First-principles data

compound  symmetry  case  functional  remark  result
tetragonal Cu2WSe4 (copper tungsten selenide)  P-42m  free carriers (electrons)  HSE06 + spin-orbit coupling  -  Seebeck coefficient at 900 K and a carrier concentration of 1e+18 cm⁻³ -694 uV/K; Seebeck coefficient at 900 K and a carrier concentration of 1e+19 cm⁻³ -496 uV/K; Seebeck coefficient at 900 K and a carrier concentration of 1e+20 cm⁻³ -300 uV/K; Seebeck coefficient at 900 K and a carrier concentration of 1e+21 cm⁻³ -121 uV/K
monoclinic AgGaOS  P21/c  mobile holes (h⁺)  HSE06 + spin-orbit coupling  -  Seebeck coefficient at 900 K and a carrier concentration of 1e+18 cm⁻³ 804 uV/K; Seebeck coefficient at 900 K and a carrier concentration of 1e+19 cm⁻³ 605 uV/K; Seebeck coefficient at 900 K and a carrier concentration of 1e+20 cm⁻³ 407 uV/K; Seebeck coefficient at 900 K and a carrier concentration of 1e+21 cm⁻³ 208 uV/K
monoclinic In2Se2S  C2/m  mobile holes (h⁺)  HSE06 + spin-orbit coupling  -  Seebeck coefficient at 900 K and a carrier concentration of 1e+18 cm⁻³ 757 uV/K; Seebeck coefficient at 900 K and a carrier concentration of 1e+19 cm⁻³ 559 uV/K; Seebeck coefficient at 900 K and a carrier concentration of 1e+20 cm⁻³ 361 uV/K; Seebeck coefficient at 900 K and a carrier concentration of 1e+21 cm⁻³ 166 uV/K
triclinic NaLi2BP2O8  P-1  mobile holes (h⁺)  HSE06 + spin-orbit coupling  -  Seebeck coefficient at 900 K and a carrier concentration of 1e+18 cm⁻³ 816 uV/K; Seebeck coefficient at 900 K and a carrier concentration of 1e+19 cm⁻³ 617 uV/K; Seebeck coefficient at 900 K and a carrier concentration of 1e+20 cm⁻³ 419 uV/K; Seebeck coefficient at 900 K and a carrier concentration of 1e+21 cm⁻³ 224 uV/K
monoclinic LiBa2GaS4 (lithium barium gallium sulfide)  P21/m  free carriers (electrons)  HSE06 + spin-orbit coupling  -  Seebeck coefficient at 900 K and a carrier concentration of 1e+18 cm⁻³ -548 uV/K; Seebeck coefficient at 900 K and a carrier concentration of 1e+19 cm⁻³ -351 uV/K; Seebeck coefficient at 900 K and a carrier concentration of 1e+20 cm⁻³ -168 uV/K
orthorhombic MoO3 (molybdenum oxide)  Pnma  mobile holes (h⁺)  HSE06 + spin-orbit coupling  -  Seebeck coefficient at 900 K and a carrier concentration of 1e+18 cm⁻³ 855 uV/K; Seebeck coefficient at 900 K and a carrier concentration of 1e+19 cm⁻³ 657 uV/K; Seebeck coefficient at 900 K and a carrier concentration of 1e+20 cm⁻³ 458 uV/K; Seebeck coefficient at 900 K and a carrier concentration of 1e+21 cm⁻³ 261 uV/K
HgZnS2  P-4m2  holes  r²SCAN + spin-orbit coupling  The undoped crystal's own electrons and holes change the coefficient by 10 μV/K or more up to 10¹⁸ per cm³ at 900 K, and the second set's often at heavier doping and lower temperature too. Those values hang on the gap, and on giving electrons and holes the same relaxation time. r2SCAN usually makes a gap too narrow. HSE06 gives these bands a gap of 1.54 eV  Seebeck coefficient at 900 K and a carrier concentration of 1e+18 cm⁻³ 598 uV/K; Seebeck coefficient at 900 K and a carrier concentration of 1e+19 cm⁻³ 498 uV/K; Seebeck coefficient at 900 K and a carrier concentration of 1e+20 cm⁻³ 307 uV/K; Seebeck coefficient at 900 K and a carrier concentration of 1e+21 cm⁻³ 148 uV/K
trigonal BaBiNbO6 (barium bismuth niobium oxide)  P-31c  free carriers (electrons)  HSE06 + spin-orbit coupling  -  Seebeck coefficient at 900 K and a carrier concentration of 1e+18 cm⁻³ -650 uV/K; Seebeck coefficient at 900 K and a carrier concentration of 1e+19 cm⁻³ -452 uV/K; Seebeck coefficient at 900 K and a carrier concentration of 1e+20 cm⁻³ -255 uV/K; Seebeck coefficient at 900 K and a carrier concentration of 1e+21 cm⁻³ -73 uV/K
2H-SiC  P63mc  free carriers (electrons)  HSE06 + spin-orbit coupling  -  Seebeck coefficient at 900 K and a carrier concentration of 1e+18 cm⁻³ -562 uV/K; Seebeck coefficient at 900 K and a carrier concentration of 1e+19 cm⁻³ -365 uV/K; Seebeck coefficient at 900 K and a carrier concentration of 1e+20 cm⁻³ -179 uV/K
monoclinic BaSc2F8 (barium scandium fluoride)  C2/m  mobile holes (h⁺)  HSE06 + spin-orbit coupling  The holes are so heavy that they may hop rather than move in bands, which the calculation assumes  Seebeck coefficient at 900 K and a carrier concentration of 1e+18 cm⁻³ 848 uV/K; Seebeck coefficient at 900 K and a carrier concentration of 1e+19 cm⁻³ 650 uV/K; Seebeck coefficient at 900 K and a carrier concentration of 1e+20 cm⁻³ 452 uV/K; Seebeck coefficient at 900 K and a carrier concentration of 1e+21 cm⁻³ 250 uV/K
MgGa2Se2S2  R-3m  holes  HSE06 + spin-orbit coupling  -  Seebeck coefficient at 900 K and a carrier concentration of 1e+18 cm⁻³ 776 uV/K; Seebeck coefficient at 900 K and a carrier concentration of 1e+19 cm⁻³ 578 uV/K; Seebeck coefficient at 900 K and a carrier concentration of 1e+20 cm⁻³ 380 uV/K; Seebeck coefficient at 900 K and a carrier concentration of 1e+21 cm⁻³ 186 uV/K
Ag2CuPSe4  I-4  holes  r²SCAN + spin-orbit coupling  The undoped crystal's own electrons and holes change the coefficient by 10 μV/K or more up to 10¹⁸ per cm³ at 600 K and up to 10¹⁹ at 900 K, and the second set's often at heavier doping and lower temperature too. Those values, of which some even have their sign reversed, hang on the gap, and on giving electrons and holes the same relaxation time. r2SCAN usually makes a gap too narrow. HSE06 gives these bands a gap of 1.22 eV  Seebeck coefficient at 900 K and a carrier concentration of 1e+18 cm⁻³ -165 uV/K; Seebeck coefficient at 900 K and a carrier concentration of 1e+19 cm⁻³ 385 uV/K; Seebeck coefficient at 900 K and a carrier concentration of 1e+20 cm⁻³ 396 uV/K; Seebeck coefficient at 900 K and a carrier concentration of 1e+21 cm⁻³ 205 uV/K